Simulation summary

formula & symmetry & case & method & remark & surface energy [J/m²] \\
\hline
Er2Mg (001) surface & I4/mmm, No. 139 & 13.2 Å film & MACE-MPA-0 (machine-learned potential) & - & 1.3 \\
NiAu & P4/nmm & (110) surface, 8.0 Å film & r²SCAN & - & 1.4 \\
Mo3CsS3 (0001) surface & P6_3/m, No. 176 & 11.0 Å film & PET-MAD-S 1.6 (machine-learned potential) & - & 0.9 \\
InAu3Sb2 (100) surface & I4/mmm, No. 139 & 5.9 Å film & PET-OMAD-S (machine-learned potential) & - & 0.6 \\
IrCo3Ni2 & P3m1 & (11-20) surface, 5.1 Å film & PET-OMat-S (machine-learned potential) & - & 2.5 \\
AuMgCa2 (110) surface & P4/mmm, No. 123 & 7.6 Å film & r2SCAN+SOC & - & 0.7 \\
Cr3CN (110) surface & Cmcm, No. 63 & 10.5 Å film & GGA-PBEsol & - & 2.9 \\
In2IrBa (110) surface & Cmcm, No. 63 & 4.1 Å film & LDA & doubtful: it includes the strain energy of another functional's geometry & 1.1 \\
Tl2CO3 (001) surface & C2/m, No. 12 & 12.8 Å film & TM & doubtful: it includes the strain energy of another functional's geometry & 0.2 \\
Ru5Ti4Si (101) surface & P4/mmm, No. 123 & 11.9 Å film & GGA-PBEsol & - & 3.2 \\
RhAl8 & I4/mmm & (001) surface, 7.9 Å film & HSEsol & doubtful: it includes the strain energy of another functional's geometry & 1.2 \\
VLuO3 (001) surface & Pnma, No. 62 & 5.1 Å film & CHGNet 0.3.0 (machine-learned potential) & - & 1.0 \\